Within r2SCAN+rVV10, Cs2Hg2CdGeTe6 (C2/c) is found to have a net magnetic moment μ of 0.00 Bohr magnetons per atom.
CsKrF3 (Cmmm) was studied in HSE06, where its theoretical smallest direct band-gap energy E$_g$,dir equals 2.35 eV.
Zr$_6$RuSi$_2$ (P$\bar{6}$2m, hexagonal) was studied in r2SCAN, where its mass per unit volume equals 6.60 g cm⁻³, its energy above the lowest-energy combination of other phases equals 113 meV atom⁻¹, its cohesive energy equals 6.12 eV atom⁻¹ and its N(E$_F$) equals 1.11 per eV per atom.
Li$_2$Ni$_3$Co$_3$TiO$_9$ (P31m, trigonal) was studied in r2SCAN, where its ΔE$_f$ equals -1.69 eV atom⁻¹.